{"formula": "(100)-oriented FrLiZnPo2 surface", "sg": "I-4m2, tetragonal", "case": "6.8 Å film", "xc": "HISS", "ionization potential (IP) [eV]": 4.47}
{"formula": "(100)-oriented Zn6S5Te surface", "sg": "C2, monoclinic", "case": "17.4 Å film", "xc": "r²SCAN+D3(BJ)-ATM", "ionization potential (IP) [eV]": 5.88}
{"formula": "LiSb3O4Cl2", "sg": "Amm2", "case": "(110) surface, 7.5 Å film", "xc": "r2SCAN", "ionization potential (IP) [eV]": 6.41}
{"formula": "(11-20)-oriented ordered Na0.5Li0.5O surface", "sg": "P6_3/mmc, hexagonal", "case": "6.6 Å film", "xc": "r2SCAN", "ionization potential (IP) [eV]": 3.86}
{"formula": "(11-20)-oriented WTiSiC3 surface", "sg": "P3m1, trigonal", "case": "4.7 Å film", "xc": "r2SCAN", "ionization potential (IP) [eV]": 4.46}
{"formula": "Ag4SiSe4", "sg": "Cm", "case": "(010) surface, 13.2 Å film", "xc": "r²SCAN+D3(BJ)", "ionization potential (IP) [eV]": 5.64}
{"formula": "(001)-oriented Cr4SnS8 surface", "sg": "F-43m, cubic", "case": "10.0 Å film", "xc": "r2SCAN", "ionization potential (IP) [eV]": 5.56}
{"formula": "(110)-oriented ordered MgS0.5Te0.5 surface", "sg": "I-42d, tetragonal", "case": "6.4 Å film", "xc": "TPSS", "ionization potential (IP) [eV]": 5.67}
{"formula": "(010)-oriented CuBiO2 surface", "sg": "C2/m, monoclinic", "case": "7.2 Å film", "xc": "r²SCAN+D3(BJ)", "ionization potential (IP) [eV]": 4.52}
{"formula": "Rb2LiCrI6", "case": "(10-10) surface slab, about 14 Å thick (on the ordered crystal's own axes)", "xc": "r2SCAN", "ionization potential (IP) [eV]": 5.42}
{"formula": "ordered InSe0.75S0.25", "sg": "P2/m, monoclinic", "case": "2D sheet, 1 layer", "xc": "HSE06+D3", "ionization potential (IP) [eV]": 6.57}
{"formula": "(110)-oriented InBN2 surface", "sg": "I-42d, tetragonal", "case": "6.3 Å film", "xc": "HSEsol", "ionization potential (IP) [eV]": 5.45}